Simulation summary

pyrochlore yttrium ruthenate, (001) biaxial strain, ε = -2% by r2SCAN meta-GGA → magnetic moment per atom 0.36 μB/atom
ZrTiCo2 (Fm-3m), -0.8% biaxial strain in the (111) plane by WC → magnetic moment per atom 0.39 μB/atom
TaCo (Pm-3m), (001) biaxial strain, ε = -3% by DFT-LDA (remark: not the ground state) → magnetic moment per atom 0.08 μB/atom
FeSb2O6 (P312) by r2SCAN meta-GGA → magnetic moment per atom 0.48 μB/atom
SnReS2Se2 (C2/m) by mBEEF → magnetic moment per atom 0.42 μB/atom
Tb3Ga5O12 (Ia-3d) by r2SCAN meta-GGA → magnetic moment per atom 0.90 μB/atom
EuLiTeF (P4/nmm) by DFT (PBEsol) → magnetic moment per atom 1.75 μB/atom
CuZnS2O8 (C2/m), +2.25% equibiaxial strain in (001), other strain components zero by DFT (PBEsol) → magnetic moment per atom 0.08 μB/atom
TiRhCoGe (R3m), +1.6% equibiaxial strain in (0001), other strain components zero by r2SCAN meta-GGA → magnetic moment per atom 0.00 μB/atom
Co5Pd3 (R3m) by DFT (PBEsol) → magnetic moment per atom 1.22 μB/atom
L12 PtNi3 (Pm-3m) by TM → magnetic moment per atom 0.64 μB/atom; vs experimental value: saturation moment per atom 0.38 μB (Cu3Au type (L1_2), ordered, annealed, ordered; extrapolated to 0 K)
YMnFeGe2 (I-4m2), -0.75% biaxial strain in the (001) plane by DFT-LDA → magnetic moment per atom 0.56 μB/atom
MnAl3 (P42/mnm), -0.8% biaxial strain in the (001) plane by r2SCAN meta-GGA → magnetic moment per atom 0.25 μB/atom
VTiTaO6 (P4_2nm) by r2SCAN meta-GGA → magnetic moment per atom 0.22 μB/atom
Mg3CoO6 (R-3), keeping the Mg3IrO6 lattice by DFT (PBEsol) → magnetic moment per atom 0.30 μB/atom
Fe2Pd3Ni3 (Pmmm), -3% biaxial strain in the (001) plane, other dimensions held by HISS → magnetic moment per atom 1.25 μB/atom
CeBiO2Te (P2_1/m) by LDA (VWN) → magnetic moment per atom 0.16 μB/atom
TaMnNiRh (I-4m2) by AM05 → magnetic moment per atom 0.00 μB/atom
TaMo3O8 (R-3) by PBEsol+SOC → magnetic moment per atom 0.56 μB/atom
infinite-layer NdNiO2 by PBEsol+U+SOC → magnetic moment per atom 0.78 μB/atom
chromium(II) oxide (P4_2/mmc), (001) biaxial strain, ε = -2.4% by TASK → magnetic moment per atom 0.00 μB/atom
OsF2I2 (Cmmm) by DFT-LDA → magnetic moment per atom 0.00 μB/atom
neodymium cuprate (I4/mmm), 3 GPa by DFT (PBEsol) → magnetic moment per atom 0.80 μB/atom
Ru2FeAl (Fm-3m) by r2SCAN meta-GGA (remark: not the ground state) → magnetic moment per atom 0.80 μB/atom
CoPt (R-3m), 10 GPa by DFT (PBEsol) → magnetic moment per atom 1.03 μB/atom; vs experimental value: CoPt (CuAu type, P4/mmm) at ambient pressure: saturation moment per atom 1 μB (0 K, ordered state)
Rh3Ni7 (C2/m) by mBEEF → magnetic moment per atom 0.83 μB/atom
CoPt2Ni5 (I4/mmm), uniaxial ε_[001] = +1.5%, ε⊥ = 0 by DFT (PBEsol) → magnetic moment per atom 0.69 μB/atom
La2FeO4 (Fmmm) by SOGGA → magnetic moment per atom 0.46 μB/atom
MnZnB (Cmmm) by r2SCAN+rVV10 → magnetic moment per atom 0.42 μB/atom
Fe2Pt3Ni2 (Cm), (010) biaxial strain, ε = -1% by r2SCAN meta-GGA → magnetic moment per atom 1.21 μB/atom
manganese ditelluride (Fd-3m) by rev-vdW-DF2 → magnetic moment per atom 0.95 μB/atom
LaFeIrSn2 (I-4m2) by DFT (PBEsol) (remark: not the ground state) → magnetic moment per atom 0.38 μB/atom